DFT results

[HSE06 on r2SCAN+rVV10 geometries] rock salt AlN with B on 8.33% of the cation sites, stress-free, one quasi-random Al44B4N48 cell (remark: not checked against measurements): highest filled level relative to the wurtzite phase's (aligned at the anions) = 0.80 eV, lowest empty level relative to the wurtzite phase's (aligned at the anions) = -0.17 eV
[a mean-field microkinetic model on rev-vdW-DF2 (worse than guessing on published processes)] thermal ALD of Mo on Mo(110) from MoOF4, then Si2H6, doses: 10 Pa for 2 s then 100 Pa for 10 s, with 5 s purges (remark: this model missed its lab check; some by-products' volatility is assumed; the precursor may go on decomposing, so the real window may end far lower; the film may be impure; by-products leave only because the model's crowding weakens their binding): lowest temperature of the ALD window (scanned from 50 to 400 °C) = 75 °C, highest temperature of the ALD window (scanned from 50 to 400 °C) = 400 °C
[RPBE on rescaled r2SCAN geometries] molybdenum mononitride (#62), neutral Mo vacancy, with pure molybdenum as the reservoir for the removed atom (remark: not checked against measurements; the defect's cell may have distorted, which slightly raises its energy): formation energy = 0.69 eV
[r2SCAN on HSE06 geometries] sinoite (disilicon dinitride oxide), H-vacancy pair (H_i–V_N), charge +1, spin 1/2, about C1 symmetry, nucleus: N with 3 Si at 1.70 to 1.73 Å, 3.17 Å from the atom with the most spin (remark: this charge is never the stable one; in a test radical the isotropic part was over 25% off the all-electron value): isotropic ¹⁴N hyperfine coupling a = 18.6 MHz, axial ¹⁴N hyperfine coupling b (A∥ = a + 2b) = 2.84 MHz
[r2SCAN+rVV10//rev-vdW-DF2] surface reaction AlI3* + CuCl* ⟶ AlClI3* + Cu* on the Al-terminated (001) slab of θ-phase CuAl2 (remark: this method puts whole depositions too far uphill; an adsorbate has partly split; the surface itself rearranges): reaction energy (each species adsorbed separately) = 0.04 eV
[LAK + defect scattering theory] Cu3Al (Pmmn), Al vacancy, with the a axis shorter than b (remark: not checked against measurements): residual resistivity in the dilute limit (averaged over directions) = 7.42 μΩ cm per at.%
[harmonic transition-state theory on r2SCAN+rVV10//rev-vdW-DF2] surface reaction CH3C(CH)CHC(CH3)CH2O(ads) + O(ads) → CH3C(C)CHC(CH3)CH2O(ads) + OH(ads) on Ru(0001) (remark: the same calculation in rev-vdW-DF2 missed its lab check on barriers): log10 of the forward rate constant in s⁻¹ (200 °C, per site at unit coverages) = -2.2, log10 of the forward rate constant in s⁻¹ (300 °C, per site at unit coverages) = 0.6, log10 of the forward rate constant in s⁻¹ (400 °C, per site at unit coverages) = 2.5, log10 of the backward rate constant in s⁻¹ (300 °C, per site at unit coverages) = 3.4
[LAK on r2SCAN geometries] a-InGaZnO4 at a low density of 5.24 g/cm³, O atom (bonded to 1 In, 1 Ga and 2 Zn at 1.87 to 2.09 Å), defect-free, melt-quenched sample 6 (remark: such values missed their lab check; a learned potential made the glass): quadrupole coupling C_Q of ¹⁷O = 2.99 MHz
[rev-vdW-DF2] an adlayer of ScCp on Al/Sc-terminated Al3Sc(111), 1.16 nm² cell: work function (0.9 per nm²) = 3.83 eV, mean Bader charge per adsorbate (0.9 per nm²) = 0.76 e, work function (1.7 per nm²) = 3.54 eV, mean Bader charge per adsorbate (1.7 per nm²) = 0.65 e, work function (2.6 per nm²) = 3.83 eV, mean Bader charge per adsorbate (2.6 per nm²) = 0.72 e
[r2SCAN-D4//PBE0-D3(BJ)] gas-phase reaction ZnH(NH2) → Zn + NH3 (remark: not checked against measurements): reaction enthalpy at 298 K = 20.6 kJ/mol
[r²SCAN] H interstitial in an Mo(110)-electroded amorphous Al2O3 stack, 1.3 Å from the outermost electrode layer at interface 1, areal density 8.9×10¹³ cm⁻² (remark: one site in one model; not checked against measurements): formation energy at the electrode's Fermi level (against H2 molecules) = -0.60 eV
[HSE] monoclinic hafnium(IV) oxide (#14), H-C pair (H_i–C_O), charge 0, spin 1/2, on the O site with 3 Hf at a mean 2.08 Å, about C1 symmetry, nucleus: Hf with 6 O at 2.03 to 2.27 Å and 1 C at 2.30 Å, 2.3 Å from the atom with the most spin (remark: this charge is never the stable one; the isotropic part lacks core polarization): principal ¹⁷⁷Hf hyperfine value (smallest in size) = 52.4 MHz, principal ¹⁷⁷Hf hyperfine value (middle in size) = 52.6 MHz, principal ¹⁷⁷Hf hyperfine value (largest in size) = 70.0 MHz
[RPBE] Al5Mo (#167), substitutional Mo on the Al sublattice paired with a single Al vacancy (remark: the same calculation in r2SCAN missed its lab check on diffusion in compounds): migration barrier (in the basal plane) = 1.54 eV, activation energy of diffusion, formation plus migration (in the basal plane, stoichiometric crystal at 300 °C) = 4.49 eV, migration barrier counted from the lowest metastable state on its path (in the basal plane) = 1.18 eV, migration barrier (along c) = 2.04 eV, activation energy of diffusion, formation plus migration (along c, stoichiometric crystal at 300 °C) = 4.99 eV, migration barrier counted from the lowest metastable state on its path (along c) = 1.71 eV
[ωB97M-V//ωB97X-D3(BJ)] electron-impact cracking of GeH3(CF3) gas to GeH3⁺ + CF3 + 2e⁻ (remark: not checked against measurements): thermochemical threshold energy at 0 K = 11.20 eV
[HSE] N-decorated O vacancy near the interface of amorphous Al2O3 on amorphous InGaZnO4, distance from interface 1 into the amorphous Al2O3: 2.0 Å (remark: one site in one model; this method missed its lab check): isotropic N-14 hyperfine coupling of the atom with the most spin (charge state +2) = 28.3 MHz
[r2SCAN+rVV10//rev-vdW-DF2] elementary step HCOOH* → COOH* + H* on CO-covered Rh(111) with 6.0 preadsorbed CO per nm², surface cell area 1.01 nm² (remark: the same calculation in rev-vdW-DF2 missed its lab check on clean surfaces' barriers; any barrier to entering the layer is left out; the slab's lower magnetic state isn't used): energy of the transition state relative to the gas-phase reactant = -0.73 eV